r²SCAN+rVV10 predicts that the Ti(0001)/orthorhombic perovskite-structured LaScO₃(010) interface (remark: this method failed a lab check: a work of adhesion's change between two substrates) has a W_sep of 2.11 J/m^2, an adhesion work (no more than twice the surface energy of the metal) of 2.11 J/m^2 and a Young's contact angle of 97 °.
r²SCAN+rVV10 gives the pyrochlore Bi₂Ir₂O₇(100)/cubic In₂O₃(100) interface (remark: this method failed a lab check: work of separation) a W_sep of 1.18 J/m^2.
r²SCAN+rVV10 gives the tetragonal NbAs(001)/D03 Fe₃Si(100) interface (remark: the work of separation and contact potential missed their lab checks) a W_sep of 2.83 J/m^2 and a Φ(NbAs) − Φ(Fe₃Si) of 0.25 eV.
r²SCAN+rVV10 gives the α-SnWO₄(010)/cubic ZnAl₂O₄(111) interface a W_sep of 1.56 J/m^2 and an interfacial dipole shift of -1.22 eV.
r²SCAN+rVV10 gives the Re(0001)/berlinite-structured AlPO₄(101̄2) interface (remark: this method failed a lab check: a work of adhesion's change between two substrates) a W_sep of 0.94 J/m^2, an adhesion work (no more than twice the surface energy of the metal) of 0.94 J/m^2 and a Young's contact angle of 135 °.
r²SCAN+rVV10 predicts that the Pb(001)/rock salt-structured TiC(110) interface has a W_sep of 1.35 J/m^2, an adhesion work (no more than twice the surface energy of the metal) of 0.93 J/m^2 and a Young's contact angle of 0 °.
r²SCAN+rVV10 predicts that P63/mmc AuSn(0001) on Fm-3m LaN(100) (remark: this method failed a lab check: work of separation) has a W_sep of 1.49 J/m^2.
r²SCAN+rVV10 gives the L10 MnPt(001)/tetragonal AlGaAs₂(001) [zincblende (100)] interface (remark: this method failed a lab check: work of separation) a W_sep of 2.12 J/m^2.
r²SCAN+rVV10 predicts that the SiO₂(100) [I4̄2d]/tetragonal AlGaAs₂(100) [zincblende (110)] interface has a W_sep of 1.26 J/m^2 and an interfacial dipole shift of 0.08 eV.
r²SCAN+rVV10 gives the Au(001)/lithium niobate-structured LiTaO₃(112̄0) interface (remark: this method failed a lab check: a work of adhesion's change between two substrates) a W_sep of 0.54 J/m^2, an adhesion work (no more than twice the surface energy of the metal) of 0.54 J/m^2 and a Young's contact angle of 129 °.
r²SCAN+rVV10 predicts that the cubic Ag₃PO₄(110)/cubic Y₃Al₅O₁₂(110) interface has a W_sep of 1.64 J/m^2 and an interfacial dipole shift of -0.24 eV.
r²SCAN+rVV10 predicts that the tetragonal NbAs(001)/tetragonal NaMgAs(001) interface (remark: this method failed a lab check: work of separation) has a W_sep of 0.44 J/m^2.